DFT results

Calculations on CoMo3 intermetallic in Immm, orthorhombic with hybrid DFT (HSE06) yield a heat of formation of 0.13 eV atom⁻¹.
With MACE-MPA-0 (machine-learned potential), we obtain for Gd2Si2O7 in C2/m a heat of formation of -3.36 eV atom⁻¹.
With TM, we obtain for Ag2CdGeS4 in I-4, tetragonal (remark: doubtful: it includes the strain energy of another functional's geometry) a heat of formation of -0.31 eV atom⁻¹.
Calculations on BaCa3Pd in Pm-3m with LAK (remark: doubtful: it includes the strain energy of another functional's geometry) yield a heat of formation of -0.29 eV atom⁻¹.
Calculations on the calcium rhodium lithium nitride Ca2RhLiN in P4/mmm, tetragonal with DFT (r2SCAN) yield a heat of formation of -0.49 eV atom⁻¹.
Calculations on CuHg2GaTe2S2 in P1 with hybrid DFT (HSE06) yield a heat of formation of -0.39 eV atom⁻¹.
With rSCAN, we obtain for NbTa2Mo intermetallic in Fm-3m, cubic a heat of formation of -0.08 eV atom⁻¹.
Calculations on Ca2Zn3S4Se in I-4m2 with hybrid DFT (HSE06) yield a heat of formation of -1.31 eV atom⁻¹.
With DFT-PBEsol, we obtain for the sodium rubidium selenide NaRbSe in P4/nmm, tetragonal a heat of formation of -0.83 eV atom⁻¹.
With DFT-PBEsol, we obtain for Cu2CdSnS2Te2 in C2, monoclinic a heat of formation of -0.29 eV atom⁻¹.
With MACE-MPA-0 (machine-learned potential), we obtain for the cerium indium nitride Ce3InN in Pm-3m, cubic a heat of formation of -0.83 eV atom⁻¹.
Calculations on CaAgGa3 intermetallic in I-4m2, tetragonal with hybrid DFT (HSE06) (remark: doubtful: it includes the strain energy of another functional's geometry) yield a heat of formation of -0.36 eV atom⁻¹.
Calculations on Ta2Nb2AsSb3 in Pmm2, orthorhombic with PET-OMat-S (machine-learned potential) yield a heat of formation of -0.15 eV atom⁻¹.
With DFT-PBEsol, we obtain for CrNi5 intermetallic in F-43m, cubic (remark: not the ground state) a heat of formation of 0.19 eV atom⁻¹.
With DFT (r2SCAN), we obtain for Ag2CdGeS3Se in Cm, monoclinic a heat of formation of -0.43 eV atom⁻¹.
Calculations on Hf3TaPt8 in Immm with DFT-PBEsol yield a heat of formation of -0.96 eV atom⁻¹.
With DFT (r2SCAN), we obtain for Li6InSn intermetallic in P-6m2, hexagonal a heat of formation of -0.30 eV atom⁻¹.
Calculations on the potassium strontium thallium chloride KSrTlCl6 in P312, trigonal with MACE-MPA-0 (machine-learned potential) yield a heat of formation of -1.71 eV atom⁻¹.
Calculations on Zn2Sn2AsBiSb2 in C2 with PET-MAD-S 1.6 (machine-learned potential) yield a heat of formation of -0.10 eV atom⁻¹.
With DFT (r2SCAN), we obtain for the lanthanum platinum oxide La2PtO2 in I4/mmm, tetragonal a heat of formation of -2.82 eV atom⁻¹.
Calculations on CaLa3Al8 intermetallic in P3m1, trigonal with DFT (r2SCAN) yield a heat of formation of -0.48 eV atom⁻¹.
With r2SCAN+rVV10, we obtain for the tungsten tantalum titanium carbide WTaTiC3 in P-6, hexagonal a heat of formation of -0.20 eV atom⁻¹.
With DFT (LDA), we obtain for PbSnSeTe in C2/m, monoclinic (remark: doubtful: it includes the strain energy of another functional's geometry) a heat of formation of -0.36 eV atom⁻¹.
With DFT-PBEsol, we obtain for the niobium tantalum boride NbTaB2 in Pmc2_1, orthorhombic a heat of formation of -0.86 eV atom⁻¹.